{"formula": "InGaZnO4 (amorphous)", "case": "O atom (neighbours Ga at 1.88 Å (which has 3 O), Ga at 1.90 Å (4 O), Ga at 1.98 Å (5 O), In at 2.63 Å (6 O); 3.23 Å from the defect) at an O vacancy (charge +1; the missing O was bonded to 1 Ga and 3 Zn; nearest metals Ga at 1.6 Å, Zn at 2.0 Å, Zn at 2.7 Å, Zn at 2.8 Å and Ga at 3.6 Å)", "xc": "HSE06 on r²SCAN geometries", "remark": "not checked against measurements; a learned potential made the glass; this form is never the stable one in HSE06", "isotropic ¹⁷O hyperfine coupling [MHz]": -21.3, "principal ¹⁷O hyperfine value (smallest in size) [MHz]": -9.3, "principal ¹⁷O hyperfine value (middle in size) [MHz]": -9.8, "principal ¹⁷O hyperfine value (largest in size) [MHz]": -44.9}